{"compound": "Co1 Ni2 Pt3", "space_group": "Cmmm", "method": "WC", "remark": "doubtful: it includes the strain energy of another functional's geometry", "formation enthalpy [eV/atom]": -0.08}
{"compound": "Fe10 Si1", "space_group": "C2/m", "method": "HSE", "remark": "doubtful: it includes the strain energy of another functional's geometry", "formation enthalpy [eV/atom]": -0.07}